Computed values

When triclinic C14H17N3S (P-1) is calculated with r2SCAN+rVV10, the electrons per atom (filled shells, S 3p) is 4.4 and the band centre from the valence band top (filled shells, S 3p) is -1.57 eV.
When CaCN2 (Pnma) is calculated with r²SCAN, the theoretical least direct gap slope with log volume is 0.58 eV and the hydrostatic bulk modulus is 65.1 GPa.
When orthorhombic Sr3GaAs3 (Cmce) is calculated with r2SCAN+rVV10, the theoretical band gap is 0.81 eV.
When monoclinic Ca5Ga4 (C2/m) is calculated with r²SCAN, the reflectance (450 nm) is 50 %, the reflectance (550 nm) is 56 %, the reflectance (633 nm) is 56 % and the reflectance (650 nm) is 56 %.
When orthorhombic MgNiMnO(PO4)2 (Pnma) is calculated with r2SCAN+U, the mean electron mass is 0.89 electron masses.
We ran r²SCAN on Rb2PaSi3O9 (P63/m) and found that its electrons per atom (filled shells, Rb 4p) is 6.0, its band centre from the valence band top (filled shells, Rb 4p) is -12.97 eV, its electrons per atom (filled shells, Pa 6d) is 1.4, its band centre from the valence band top (filled shells, Pa 6d) is -6.89 eV, its electrons per atom (filled shells, Pa 5f) is 1.8 and its band centre from the valence band top (filled shells, Pa 5f) is -2.29 eV.
When Na3AlV2O8 (P-3m1) is calculated with r²SCAN, the electron mass (in the ab plane) is 6.2 m_e and the electron mass (along c) is 9.9 m_e.
When monoclinic Tl2CeAs2O6 (C2/m) is calculated with r2SCAN+SOC, the valence spin splitting is 0.00 meV, the valence spin splitting coefficient α is 0.00 eV Å, the conduction spin splitting is 0.00 meV and the conduction spin splitting coefficient α is 0.00 eV Å.
We ran HSE06 on rhombohedral YbPu(BO3)2 (R-3) and found that its theoretical band gap is 1.39 eV.
We ran r2SCAN+rVV10 on rhombohedral Ca2PbUS6 (R3) and found that its electrons per atom (filled shells, Pb 6s) is 1.9, its band centre from the valence band top (filled shells, Pb 6s) is -6.81 eV, its electrons per atom (filled shells, Pb 6p) is 1.5, its electrons per atom (filled shells, U 6d) is 2.9, its electrons per atom (filled shells, U 5f) is 2.8 and its band centre from the valence band top (filled shells, U 5f) is -1.58 eV.
When tetragonal MnCo2ZnC (P4/mmm) is calculated with r²SCAN, the field gradient Vzz (Mn) is -9.43 ×10²¹ V/m², the field gradient's asymmetry (Mn) is 0.00, the quadrupole coupling size (Mn) is 75.2 MHz, the highest NQR line (Mn) is 22.6 MHz, the field gradient Vzz (Co) is -7.99 ×10²¹ V/m² and the field gradient's asymmetry (Co) is 0.28.
When orthorhombic Mg3Cu2Ga3 (Cmcm) is calculated with r²SCAN, the plasma frequency is 5.41 eV, the rms Fermi velocity is 7.93 ×10⁵ m/s, the resistivity times mean free path is 14.3 ×10⁻¹⁶ Ω m², the lowest plasma frequency is 4.74 eV, the highest plasma frequency is 6.49 eV and the resistivity times mean free path along best axis is 10.6 ×10⁻¹⁶ Ω m².